Simulation summary

When CaHfV2O8 (I-4m2) is calculated with HSE06, the formation energy is -2.97 eV atom⁻¹.
When V4CrMo4 (C2/m) is calculated with SevenNet-l3i5 (machine-learned potential), the formation energy is -0.09 eV atom⁻¹.
We ran HSE06 on Pb2In3GaO8 (R-3m) and found that its formation energy is -1.49 eV atom⁻¹.
We ran mBEEF on Al4NPAs2 (I-42m) and found that its formation energy is -0.76 eV atom⁻¹.
When Pu2RuOsB8 (Amm2) is calculated with PET-OMat-S (machine-learned potential) (remark: not the ground state), the formation energy is -0.54 eV atom⁻¹.
When SrAgAl5Ga (P4mm) is calculated with PET-OMAD-S (machine-learned potential), the formation energy is -0.21 eV atom⁻¹.
We ran MACE-MPA-0 (machine-learned potential) on PdNiAu2Sn6 (P21/c) and found that its formation energy is -0.21 eV atom⁻¹.
We ran r²SCAN on CdHg3S3Se (Amm2) (remark: doubtful) and found that its formation energy is -0.34 eV atom⁻¹.
We ran PET-MAD-S 1.6 (machine-learned potential) on Sc3RuGa2Al2Zn (Amm2) and found that its formation energy is -0.67 eV atom⁻¹.
We ran PET-MAD-S 1.6 (machine-learned potential) on HfV3In2C2 (P3m1) and found that its formation energy is -0.52 eV atom⁻¹.
When TiZr8 (P6/mmm) is calculated with BLYP (remark: doubtful: it includes the strain energy of another functional's geometry), the formation energy is 0.04 eV atom⁻¹.
We ran PET-MAD-S 1.6+D3(BJ) (machine-learned potential) on a two-dimensional (2D) nanosheet of LiCdI3 (C2/m) (1L) and found that its formation energy is -1.13 eV atom⁻¹.